With r2SCAN+rVV10, we obtain for Mn2TeSe3 (space group Pm) a Mn 3d projected DOS at the Fermi level (states/eV per Mn atom) of 0.21, a Te 5s projected DOS at the Fermi level (states/eV per Te atom) of 0.012, a Te 5p projected DOS at the Fermi level (states/eV per Te atom) of 0.40 and a Se 4p projected DOS at the Fermi level (states/eV per Se atom) of 0.37. With r²SCAN, we obtain for the In-Ga compound InGa (space group C2/m) an In 5s projected DOS at the Fermi level (states/eV per In atom) of 0.093, an In 5p projected DOS at the Fermi level (states/eV per In atom) of 0.31, a Ga 4s projected DOS at the Fermi level (states/eV per Ga atom) of 0.082 and a Ga 4p projected DOS at the Fermi level (states/eV per Ga atom) of 0.30. Calculations on the Mg-Cu-Zn compound Mg₃Cu₂Zn₇ (space group R3̄m) with r²SCAN yield a Cu 3d projected DOS at the Fermi level (states/eV per Cu atom) of 0.047 and a Zn 3d projected DOS at the Fermi level (states/eV per Zn atom) of 0.005. Calculations on the La-Zn-In-Ga compound La₂Zn₂InGa (space group P3m1) with r²SCAN yield a La 5d projected DOS at the Fermi level (states/eV per La atom) of 0.16, a La 4f projected DOS at the Fermi level (states/eV per La atom) of 0.013, a Zn 3d projected DOS at the Fermi level (states/eV per Zn atom) of 0.003, an In 5s projected DOS at the Fermi level (states/eV per In atom) of 0.001, an In 5p projected DOS at the Fermi level (states/eV per In atom) of 0.078 and a Ga 4s projected DOS at the Fermi level (states/eV per Ga atom) of 0.001. With r²SCAN, we obtain for Ti₄O₃N (space group Pm3̄m) a Ti 3d projected DOS at the Fermi level (states/eV per Ti atom) of 1.03, an O 2p projected DOS at the Fermi level (states/eV per O atom) of 0.097 and a N 2p projected DOS at the Fermi level (states/eV per N atom) of 0.10. With r2SCAN+rVV10, we obtain for La₂Sb₂TeS (space group P4mm) a S 3p projected DOS at the Fermi level (states/eV per S atom) of 0.010. Calculations on nickel titanium (space group I4/mmm) with r²SCAN yield a Ti 3d projected DOS at the Fermi level (states/eV per Ti atom) of 1.17 and a Ni 3d projected DOS at the Fermi level (states/eV per Ni atom) of 0.55. Calculations on CaPd₂Si₃ (calcium palladium silicide) (space group C2/m) with r²SCAN yield a Ca 3d projected DOS at the Fermi level (states/eV per Ca atom) of 0.23, a Pd 4d projected DOS at the Fermi level (states/eV per Pd atom) of 0.19 and a Si 3p projected DOS at the Fermi level (states/eV per Si atom) of 0.26. Calculations on the Mg-Ag-Ga compound Mg₃Ag₄Ga (space group Immm) with r²SCAN yield an Ag 4d projected DOS at the Fermi level (states/eV per Ag atom) of 0.030, a Ga 4s projected DOS at the Fermi level (states/eV per Ga atom) of 0.073 and a Ga 4p projected DOS at the Fermi level (states/eV per Ga atom) of 0.65. With r²SCAN, we obtain for Sm3Pt7Sb4 (space group C2/m) a Sm 5d projected DOS at the Fermi level (states/eV per Sm atom) of 0.43, a Pt 5d projected DOS at the Fermi level (states/eV per Pt atom) of 0.34, a Sb 5s projected DOS at the Fermi level (states/eV per Sb atom) of 0.036 and a Sb 5p projected DOS at the Fermi level (states/eV per Sb atom) of 0.41. Calculations on DyAlGe (dysprosium aluminum germanide) (space group Cmcm) with r²SCAN yield a Dy 5d projected DOS at the Fermi level (states/eV per Dy atom) of 0.36, an Al 3p projected DOS at the Fermi level (states/eV per Al atom) of 0.087, a Ge 4s projected DOS at the Fermi level (states/eV per Ge atom) of 0.017 and a Ge 4p projected DOS at the Fermi level (states/eV per Ge atom) of 0.22. With r²SCAN, we obtain for L10 NiCu (space group P4/mmm) a Ni 3d projected DOS at the Fermi level (states/eV per Ni atom) of 1.28 and a Cu 3d projected DOS at the Fermi level (states/eV per Cu atom) of 0.29.